{"compound": "monoclinic CuNiAs6", "space_group": "#12", "method": "DFT (r2SCAN)", "average atomic basin volume of nickel from Bader analysis [Å^3]": 12.2, "average atomic basin volume of copper from Bader analysis [Å^3]": 12.7, "average atomic basin volume of arsenic from Bader analysis [Å^3]": 20.8}
{"compound": "orthorhombic C5H7O2Tl", "space_group": "#45", "method": "r2SCAN+rVV10", "energy spacing of the two uppermost valence bands [eV]": 0.00}
{"compound": "NaLiSnF6", "space_group": "P-31c", "method": "DFT (r2SCAN)", "average Bader charge of Na [e]": 0.92, "average Bader charge of Li [e]": 0.92, "average Bader charge of Sn [e]": 2.83, "average Bader charge of F [e]": -0.78}
{"compound": "rhombohedral CoCuS2", "space_group": "#166", "method": "DFT (r2SCAN)", "basal-plane hole effective mass [m_e]": 1.5, "effective mass of holes in the c direction [m_e]": 0.78}
{"compound": "orthorhombic CuCe2RbTe4", "space_group": "#63", "method": "r2SCAN+rVV10", "Cu–Te nearest-neighbor distance [Å]": 2.64, "Ce–Te nearest-neighbor distance [Å]": 3.11, "Rb–Te nearest-neighbor distance [Å]": 3.56}
{"compound": "monoclinic UCd2MgO6", "space_group": "#14", "method": "r2SCAN shifted to the HSE06 gap", "RI at 589 nm (7° from the c axis)": 2.11, "b-axis refractive index at 589 nm": 2.15, "index of refraction at 589 nm approximately perpendicular to the bc-plane": 2.15}
{"compound": "tetragonal GaFeSc2", "space_group": "#123", "method": "DFT (r2SCAN)", "formation energy per atom [eV per atom]": -0.34}
{"compound": "La3RuAg2", "space_group": "Immm", "method": "DFT (r2SCAN)", "Ag 4d PDOS per atom integrated over occupied states": 9.8, "mean energy of the filled silver 4d states measured from the Fermi level [eV]": -5.22}
{"compound": "Pd3Sn2Sb", "space_group": "Cmcm", "method": "DFT (r2SCAN)", "CIE 1976 lightness": 85, "CIELAB a*": -2, "b* value": 8, "chroma C*": 8}
{"compound": "triclinic Al9Mn2PbSrBaO20", "space_group": "#1", "method": "r2SCAN+U", "calculated band-gap energy [eV]": 1.67}
{"compound": "CrTiO4", "space_group": "C2/m", "method": "r2SCAN+U shifted to the HSE06 gap", "index of refraction for 589 nm light polarized perpendicular to the bc-plane": 2.40, "b-axis refractive index at 589 nm": 2.93, "refractive index along the c axis at 589 nm": 2.98}
{"compound": "NpMoO4(OH)2", "space_group": "P-1", "system": "237Np Mössbauer spectrum", "method": "DFT (r2SCAN)", "Np Mössbauer isomer shift with respect to NpAl2 [mm/s]": -31}